Calculated properties

crystal & system & theory & remark & energy of molecular adsorption, with negative values meaning bound [eV] \\
\hline
clean (111) surface of platinum & H2O adsorbed on a full inhibitor layer of pyridine (bound by pyridine → C5H4N* + ½ H2; 4.2 per nm²), 1.67 nm² cell & optB88-vdW//r²SCAN+rVV10 & r2SCAN+rVV10 missed its lab check on layers' densities and losses & -0.29 \\
bare W(110) & methoxo(methyl)bis(methylcyclopentadienyl)hafnium adsorbed on a full inhibitor layer of aniline (bound by aniline → C6H6N* + ½ H2; 2.7 per nm²), less one molecule per cell,, 1.48 nm² cell & optB88-vdW//r²SCAN+rVV10 & not checked against measurements & -1.28 \\
H-passivated Si(100)-2×1 with each dimer atom bonded to one H & bis(acetylacetonato)dioxomolybdenum adsorbed, 2.36 nm² cell & ωB97M-V//r²SCAN+rVV10 & not checked against measurements & -0.94 \\
clean (0001) surface of ruthenium & bis(cyclopentadienyl)cobalt adsorbed on a full inhibitor layer of (dimethylamino)trimethylsilane (bound by SiMe3(NMe2) → SiC5H14N* + ½ H2; 1.9 per nm²), less one molecule per cell,, 1.57 nm² cell & rev-vdW-DF2//r²SCAN+rVV10 & not checked against measurements & -1.35 \\
TiN(100) (clean surface) & MoCl5 adsorbed on a full inhibitor layer of isopropanol (bound by iPrOH → C3H7O* + ½ H2; 5.0 per nm²), less one molecule per cell,, 1.78 nm² cell & optB88-vdW//r²SCAN+rVV10 & not checked against measurements & -3.22 \\
a-HfO2 with 6.7 F/nm² & HfCl4 adsorbed on a full inhibitor layer of aniline (bound by aniline → aniline*; 3.3 per nm²), less one molecule per cell,, 1.19 nm² cell & rev-vdW-DF2//r²SCAN+rVV10 & not checked against measurements; includes a rearrangement of the surface; it binds more strongly between the inhibitors; one patch of a glass that a learned potential made; the slab has a lower form & -1.02 \\
clean (111) surface of copper & H2 adsorbed on a full inhibitor layer of CF3COOH (bound by CF3COOH → C2O2F3* + ½ H2; 6.1 per nm²), 1.48 nm² cell & rev-vdW-DF2//r²SCAN+rVV10 & r2SCAN+rVV10 missed its lab check on layers' densities and losses & 0.11 \\
amorphous SiO2 surface bearing 4.1 OH groups per nm² & H2 adsorbed on a full inhibitor layer of butyl(dimethylamino)dimethylsilane (bound by SiMe2(nBu)(NMe2) + H* → SiC6H15* + C2H7N; 2.1 per nm²), 1.45 nm² cell & optB88-vdW//r²SCAN+rVV10 & r2SCAN+rVV10 missed its lab check on layers' densities and losses; one patch of a glass that a learned potential made; the slab has a lower form & -0.07 \\
amorphous Al2O3 surface bearing 7.2 OH groups per nm² & H2 adsorbed on a full inhibitor layer of butyltrihydroxysilane (bound by Si(nBu)(OH)3 + OH* → SiC4H11O3* + H2O; 3.6 per nm²), 1.11 nm² cell & r²SCAN+rVV10 & this method missed its lab check on layers' densities and losses; one patch of a glass that a learned potential made; the slab has a lower form & -0.01 \\
bare Ir(111) & tetrakis(dimethylamido)hafnium adsorbed on a full inhibitor layer of (dimethylamino)trimethylsilane (bound by SiMe3(NMe2) → SiC5H14N* + ½ H2; 1.9 per nm²), 1.59 nm² cell & optB88-vdW//r²SCAN+rVV10 & not checked against measurements & -1.02 \\
amorphous Si3N4 with 4.3 NH2 and 4.3 NH per nm², carrying the product of RuCpEt(CO)2 → RuC9H10O2* (with new covalent bonds) & H2 adsorbed, 1.16 nm² cell & HSE06-D3(BJ)//r²SCAN+rVV10 & not checked against measurements; one patch of a glass that a learned potential made; the reference surface relaxed to a lower form; the slab has a lower form & -0.11 \\
a-MoO3 surface (4.1 OH nm⁻²) representing the native oxide of molybdenum & H2 adsorbed on a full inhibitor layer of bis(dimethylamino)dimethylsilane (bound by SiMe2(NMe2)2 + H* → SiC4H12N* + C2H7N; 2.0 per nm²), 1.46 nm² cell & optB88-vdW//r²SCAN+rVV10 & r2SCAN+rVV10 missed its lab check on layers' densities and losses; one patch of a glass that a learned potential made & -0.19 \\
wurtzite ZnO(0001) surface hydroxylated with 5.6 OH/nm² at bridging sites & HfCl4 adsorbed on a full inhibitor layer of butanethiol (bound by BuSH + OH* → C4H9S* + H2O; 5.5 per nm²), 1.44 nm² cell & r²SCAN+rVV10 & not checked against measurements; the polar slab has an unscreened field & -0.33 \\
amorphous WO3 with 4.1 OH per nm² (a model of tungsten's native oxide) & tetrakis(dimethylamido)hafnium adsorbed on a full inhibitor layer of 3-hexyne (bound by hexyne + H* → C6H11*; 2.7 per nm²), 1.46 nm² cell & rev-vdW-DF2//r²SCAN+rVV10 & not checked against measurements; a structure isn't fully relaxed; one patch of a glass that a learned potential made & -0.56 \\
hydroxylated monoclinic ZrO2(-111), with 4.5 bridging OH per nm², carrying the product of O-H* + Mo(MeCp)(CO)2(NO) → O-Mo(CO)2(NO)* + MeCpH & H2 adsorbed, 1.33 nm² cell & rev-vdW-DF2//r²SCAN+rVV10 & not checked against measurements; the reference surface relaxed to a lower form & -0.06 \\
clean C54-TiSi2(001) surface & H2O adsorbed on a full inhibitor layer of ethanol (bound by EtOH → C2H5O* + H*; 5.1 per nm²), 1.57 nm² cell & RPBE//r²SCAN+rVV10 & r2SCAN+rVV10 missed its lab check on layers' densities and losses; the reference surface relaxed to a lower form; the slab has a lower form & 0.13 \\